[r2SCAN] strontium gold silicide Sr2AuSi3 (Fmmm), spin-restricted: volume per atom = 23.6 A^3/atom